First-principles data

compound  system  functional  remark  total cross section for ionization by electron impact at 12 eV [Å²]  total cross section for ionization by electron impact at 15 eV [Å²]  total cross section for ionization by electron impact at 20 eV [Å²]  total cross section for ionization by electron impact at 30 eV [Å²]  total cross section for ionization by electron impact at 50 eV [Å²]  total cross section for ionization by electron impact at 70 eV [Å²]
gaseous NHSiMe3  name: trimethylsilylaminyl radical  binary-encounter-Bethe (BEB) theory on G0W0 levels//ωB97X-D3(BJ)  not checked against measurements  0.361  1.76  5.42  10.5  14.5  15.2
gaseous SOF3  name: trifluorooxosulfur  binary-encounter-Bethe (BEB) theory on G0W0 levels//ωB97X-D3(BJ)  not checked against measurements  0.00607  0.131  0.991  3.25  5.84  6.95
gaseous TiH3(SH)  name: trihydrido(sulfanyl)titanium  binary-encounter-Bethe (BEB) theory on G0W0 levels//ωB97X-D3(BJ)  not checked against measurements  0.400  2.01  4.47  7.38  9.25  9.47
gaseous MnO(OH)  name: hydroxooxomanganese  binary-encounter-Bethe (BEB) theory on G0W0 levels//ωB97X-D3(BJ)  not checked against measurements; spin-contaminated  0.175  0.981  2.47  4.54  6.54  7.25
gaseous SiCl3(NHMe)  name: trichloro(methylamino)silane  binary-encounter-Bethe (BEB) theory on G0W0 levels//ωB97X-D3(BJ)  not checked against measurements  0.240  2.12  6.40  12.4  17.2  18.1
gaseous TaCl5(C2H4)  name: pentachloro(ethylene)tantalum  binary-encounter-Bethe (BEB) theory on G0W0 levels//ωB97X-D3(BJ)  not checked against measurements  0.471  3.76  10.5  19.3  26.0  27.1
gaseous TeO2F  name: fluorodioxotellurium  binary-encounter-Bethe (BEB) theory on G0W0 levels//ωB97X-D3(BJ)  not checked against measurements  0.0534  0.632  2.18  4.70  7.17  8.00
gaseous ZrCl4(SMe2)  name: tetrachloro(dimethyl sulfide)zirconium  binary-encounter-Bethe (BEB) theory on G0W0 levels//ωB97X-D3(BJ)  not checked against measurements  0.515  4.18  11.0  20.1  26.9  28.0